We ran r2SCAN on MnNi7 [Fm-3m] (at 4 GPa) and found that its average volume per atom is 10.6 Å³ per atom.

When CaRhSe3 [No. 63] is calculated with OFR2, the density of states within about 0.2 eV of the Fermi energy is 0.546 states/eV per atom.